Computed values

the aqueous cleavage of the Ge-Ge bond of GeH3-GeH3 (a cluster model of germanium) by water (helped by NH3), 3 further explicit waters, etchant at 1 mol/L, direct path with no adduct by ωB97M-V/SMD//B3LYP-D4 (remark: this method missed its lab check) -> ΔE_el(separated reactants → reactant complex) -23.9 kJ/mol, electronic energy of the first transition state relative to the separated reactants (Ge-O forms, Ge-Ge breaks and H transfer) 69.4 kJ/mol, E_el(INT, bond broken, new group on the center) − E_el(separated reactants) 57.7 kJ/mol, ΔE_elec of the H-transfer transition state TS2 vs. separated reactants 96.1 kJ/mol, E_elec(PC) rel. to isolated reactants -0.8 kJ/mol
wet-etch reaction in which aqueous F⁻ breaks the Si-Si bond of silicon modeled as a Si(OH)3-Si(SiH3)3 cluster, 3 additional explicit water molecules, 1 M etchant, associative mechanism by ωB97M-V/SMD//B3LYP-D4 (remark: this method missed its lab check) -> ΔE_el(separated reactants → reactant complex) -61.3 kJ/mol, electronic energy of TS1 (Si–F bond formation) relative to the isolated reactants -43.1 kJ/mol, electronic energy of the first intermediate (adduct) relative to the separated reactants -61.1 kJ/mol, electronic energy change from the isolated reactants to the second intermediate (bond cleaved, center bearing a new group) -91.2 kJ/mol, electronic energy of TS3 (H transfer) relative to the separated reactants -51.1 kJ/mol, E_elec(PC) rel. to isolated reactants -138.1 kJ/mol
the aqueous cleavage of the Si-H bond of Si(SiH3)2(OH)-H (a cluster model of silicon) by OH⁻ with N(CH3)4⁺, 3 further explicit waters, etchant at 1 mol/L, its parts already together, associative path by ωB97M-V/SMD//B3LYP-D4 (remark: this method missed its lab check) -> ΔE_el(separated reactants → reactant complex) -89.3 kJ/mol, electronic energy of the first saddle point (Si–O bond making with H transfer) relative to the separated-reactant asymptote -30.6 kJ/mol, electronic energy of the first intermediate (adduct) relative to the separated reactants -61.9 kJ/mol, electronic energy change from the isolated reactants to the second intermediate (bond cleaved, center bearing a new group) -35.7 kJ/mol, electronic energy of TS3 (H transfer) relative to the separated reactants -32.0 kJ/mol, E_elec(PC) rel. to isolated reactants -132.9 kJ/mol
the aqueous oxidation of the Si-H bond of Si(SiH3)2(OH)-H (a cluster model of silicon) by H2SO5, 3 further explicit waters, etchant at 1 mol/L, its parts already together, multistep oxidation by ωB97M-V/SMD//B3LYP-D4 (remark: this method missed its lab check) -> ΔE_el(separated reactants → reactant complex) -41.7 kJ/mol, electronic energy of TS1 (Si–O bond formation and 2 H transfers) relative to the separated reactants 15.9 kJ/mol, electronic energy change on forming the intermediate adduct from the isolated reactants -8.7 kJ/mol, electronic energy of the second transition state relative to the separated reactants (H-O forms, Si-H breaks, O-O breaks and 2 H transfers) 70.4 kJ/mol, E_elec(PC) rel. to isolated reactants -488.9 kJ/mol
the aqueous cleavage of the In-P bond of In(OH)2(H2O)-PH2 (a cluster model of InP) by OH⁻, no further explicit waters, etchant at 1 mol/L, hydrolysis by ωB97M-V/SMD//B3LYP-D4 (remark: this method missed its lab check; includes the metal's uptake of water; the metal may hold too few waters; with so few waters the separated reactants lie too high, so the etchant seems too reactive) -> ΔE_el(separated reactants → reactant complex) -116.0 kJ/mol, E(TS1) − E(separated reactants), In–O made and In–P broken -4.8 kJ/mol, electronic energy of the intermediate relative to the separated reactants (with the bond broken and no new group other than water on the metal) -5.4 kJ/mol, ΔE_elec of the H-transfer transition state TS2 vs. separated reactants 0.9 kJ/mol, E_elec(PC) rel. to isolated reactants -70.1 kJ/mol
HF-mediated oxidation of the Ge-H linkage of cluster Ge(SiH3)3-H (SiGe model) by peracetic acid in H2O, 3 extra explicit H2O, preassociated etchant at 1 mol/L, concerted oxidation by ωB97M-V/SMD//B3LYP-D4 (remark: this method missed its lab check) -> ΔE_el(separated reactants → reactant complex) -26.4 kJ/mol, E_elec(PC) rel. to isolated reactants -388.1 kJ/mol
combined attack of HF and H3O⁺ in water that cleaves the Ge–N bond of the oxidized germanium nitride surface model GeF3-NHGe(OH)3, 3 additional explicit water molecules, 1 M preassociated etchant, associative pathway by ωB97M-V/SMD//B3LYP-D4 (remark: this method missed its lab check) -> ΔE_el(separated reactants → reactant complex) -47.2 kJ/mol, electronic energy of TS1 (Ge–O bond formation) relative to the isolated reactants -37.1 kJ/mol, electronic energy of the first intermediate (adduct) relative to the separated reactants -76.2 kJ/mol, electronic energy of the transition state involving 3 hydrogen transfers (TS2) referenced to the infinitely separated reactants -58.6 kJ/mol, electronic energy change on forming the second intermediate (an adduct) from the isolated reactants -100.8 kJ/mol, electronic energy of the third transition state relative to the separated reactants (Ge-F forms and 2 H transfers) -87.9 kJ/mol
F⁻-induced rupture of the Si–Si bond in the model silicon cluster SiH(SiH3)(OH)-SiH3 in water with NH4⁺ present, 3 additional explicit water molecules, 1 M preassociated etchant, associative pathway by ωB97M-V/SMD//B3LYP-D4 (remark: this method missed its lab check) -> ΔE_el(separated reactants → reactant complex) -47.1 kJ/mol, electronic energy of TS1 (Si–F bond formation) relative to the isolated reactants -28.2 kJ/mol, electronic energy of the first intermediate (adduct) relative to the separated reactants -31.8 kJ/mol, ΔE_el(TS2, Si–Si cleavage) vs. separated reactants -2.9 kJ/mol, electronic energy change from the isolated reactants to the second intermediate (bond cleaved, center bearing a new group) -6.2 kJ/mol, electronic energy of TS3 (H transfer) relative to the separated reactants 0.9 kJ/mol